Calculated properties

At the r2SCAN level, HgMn3STe3 [Amm2] (remark: not the ground state) shows a ρ of 5.325 g/cm3, a ⟨dNN⟩ of 2.601 Å, a lattice parameter a of 4.439 Å, a cell length b of 8.859 Å, a c of 12.37 Å and an avg. NN distance at the Mn site (4 neighbors) of 2.688 Å. According to r2SCAN, zinc blende BeTe (under uniaxial strain of +1% in the [001] direction) has a ρ of 4.975 g/cm3, a ⟨dNN⟩ of 2.456 Å, a shortest Te–neighbor distance in the first coordination shell of 2.456 Å, a maximum first-shell bond length around tellurium of 2.456 Å and a strain averaged over the two transverse directions of -0.271 %. Experimentally, unstrained BeTe (zincblende, F-43m) has a density of 5.09 g/cm³ (calculated (X-ray) density). According to r²SCAN+rVV10, 2H-WTe2 has a ρ of 9.458 g/cm3, a ⟨dNN⟩ of 2.723 Å, a lattice parameter a of 3.539 Å, a c of 14.21 Å and an average distance d_avg from W to the 6 nearest atoms of 2.723 Å. In the lab, WTe2 (Pmn21) shows a density of 9.4 g/cm³. According to HSE06, Mg3Hg2ZnS6 [P3m1] has a ρ of 4.342 g/cm3, a ⟨dNN⟩ of 2.455 Å, a lattice parameter a of 4.049 Å, a c of 19.71 Å and an avg. NN distance at the Mg site (4 neighbors) of 2.457 Å. According to r2SCAN, La2OTeS [Ima2, #46] has a ρ of 5.858 g/cm3, a ⟨dNN⟩ of 2.659 Å, a lattice parameter a of 6.184 Å, a cell length b of 12.23 Å, a c of 6.798 Å and an average distance d_avg from S to the 7 nearest atoms of 3.180 Å. At the r2SCAN level, PtPdBr6 [R-3, #148] (remark: doubtful: two programs disagree under PBEsol) shows a ρ of 6.319 g/cm3. According to PBEsol, Li2KSb [Fm-3m, #225] has a ρ of 3.212 g/cm3, a ⟨dNN⟩ of 3.084 Å, a lattice parameter a of 7.123 Å and an avg. NN distance at the Li site (8 neighbors) of 3.084 Å. At the r2SCAN level, Cu3NiY4 [P4/mmm, #123] shows a ρ of 6.173 g/cm3, a ⟨dNN⟩ of 2.967 Å, a lattice parameter a of 3.434 Å, a c of 13.80 Å and a mean distance between the Y site and its first-shell neighbors of 3.100 Å.